First-principles data

When Ga0.5In0.5Sb (alloy, F-43m) is measured, the band gap is 0.43 eV. r2SCAN meta-GGA predicts that InGaSb2 [P3m1] has a computed electronic band gap of 0.0 eV. HSE06 hybrid DFT predicts that Na2SrSe2 [P-3m1] (+1% biaxial strain in the (11-20) plane) has a computed electronic band gap of 3.3 eV.